Simulation summary

α-Al₂O₃ (R3̄c), Mg-vacancy pair (Mg_Al–V_O), charge 0, spin 1/2, about C1 symmetry, nucleus: O with 4 Al at 1.87 to 1.98 Å, 3.26 Å from the atom with the most spin by DD-PBE0 on HSE06 geometries -> ¹⁷O Fermi contact term -31.5 MHz, uniaxial hyperfine constant b of the oxygen-17 nucleus (A∥ = a + 2b) -5.54 MHz, ¹⁷O quadrupole coupling constant 2.54 MHz, ∫(ρ↑ − ρ↓) dV over the atom's Voronoi cell 0.046 electrons
low quartz (SiO₂), C-Ge pair (C_O–Ge_Si), charge -1, spin 1/2, about C1 symmetry, nucleus: O with 1 Si at 1.59 Å and 1 Ge at 1.78 Å, 3.01 Å from the atom with the most spin by DD-PBE0 on HSE06 geometries -> ¹⁷O Fermi contact term -15.2 MHz, uniaxial hyperfine constant b of the oxygen-17 nucleus (A∥ = a + 2b) -2.93 MHz, ¹⁷O quadrupole coupling constant -5.79 MHz, ∫(ρ↑ − ρ↓) dV over the atom's Voronoi cell 0.018 electrons
monoclinic HfO₂, substitutional Sn on the Hf site (Sn_Hf), charge -1, spin 1/2, about C1 symmetry, nucleus: O with 3 Hf at 2.09 to 2.21 Å and 1 Sn at 2.36 Å, 2.36 Å from the atom with the most spin by r²SCAN on HSE06 geometries (remark: this charge is never the stable one; in a test radical the isotropic part was over 25% off the all-electron value) -> ¹⁷O Fermi contact term -60.6 MHz, uniaxial hyperfine constant b of the oxygen-17 nucleus (A∥ = a + 2b) -5.86 MHz
baddeleyite (ZrO₂), substitutional Ti on the Zr site (Ti_Zr), charge +2, spin 1, about C1 symmetry, nucleus: O with 1 Ti at 2.17 Å, 2 Zr at 2.19 to 2.20 Å and 3 O at 2.38 to 2.48 Å, 2.47 Å from the atom with the most spin by PBEsol on HSE06 geometries (remark: a lower, rearranged state exists) -> ¹⁷O Fermi contact term -13.2 MHz, uniaxial hyperfine constant b of the oxygen-17 nucleus (A∥ = a + 2b) -39.3 MHz, ¹⁷O quadrupole coupling constant -8.23 MHz, ∫(ρ↑ − ρ↓) dV over the atom's Voronoi cell 0.537 electrons
InGaZnO₄ (P2/m), Hf-vacancy pair (Hf_In–V_In), Ga and Zn ordered in rows, charge -1, spin 1/2, on the In site with 6 O at a mean 2.19 Å and the In site with 6 O at a mean 2.19 Å, about C1 symmetry, nucleus: O with 1 Zn at 2.02 Å and 2 In at 2.23 Å, with the most spin by HSE06 -> ¹⁷O Fermi contact term -50.3 MHz, uniaxial hyperfine constant b of the oxygen-17 nucleus (A∥ = a + 2b) -133 MHz, ¹⁷O quadrupole coupling constant -14.6 MHz, η_Q 0.02, ∫(ρ↑ − ρ↓) dV over the atom's Voronoi cell 0.926 electrons, s contribution to the site's PAW-sphere spin magnetisation 0.013 electrons